With r²SCAN on r²SCAN+rVV10 geometries, we obtain for a Si atom (in SiH2; bonded to 2 H, and to 2 Si of the surface) of reacted SiH2 (inserted into a surface Si-Si bond) on Si(100)-(2×1), with one H on each dimer atom (coverage 0.85 per nm²) (remark: other products may be lower) a Bader charge of Si (ground state) of 1.23 e, a Bader charge of Si (with the core hole, counting its charge) of 0.03 e and an adsorbate's gain of Bader electrons with the core hole (which overstates the charge transfer) of 1.45.
Calculations on the gas-phase dissociation RuCl2 → RuCl + Cl with CCSD(T)//ωB97X-D3(BJ) (remark: not checked against measurements) yield a bond dissociation energy at 0 K of 4.05 eV.
Calculations on RuCl2(CO) adsorbed on Ru(0001) precovered with 5.9 N per nm² (1.02 nm² cell) with r²SCAN+rVV10//rev-vdW-DF2 (remark: the same calculation in rev-vdW-DF2 missed its lab check on clean surfaces; the layer rearranges into a higher form than its reference, and a lower one may exist) yield a formation energy (against Ru(s), CH4(g), H2O(g), HCl(g) and H2(g)) of 0.41 eV.
Calculations on Te on C's site in C (Fd-3m) (charge +2, no free-carrier scattering, 1e20 defects/cm³) with HSE06 (partly with r²SCAN force constants) + T-matrix and Boltzmann transport (remark: the same calculation in r2SCAN missed its lab check on dopants that give free carriers; from a small supercell, whose images affect the defect strongly) yield a lattice thermal conductivity at 300 K (free paths limited by boundaries to 20 nm) of 63.4 W/(m K), a lattice thermal conductivity at 300 K (free paths limited by boundaries to 100 nm) of 169 W/(m K) and a lattice thermal conductivity at 300 K (free paths limited by boundaries to 1000 nm) of 305 W/(m K).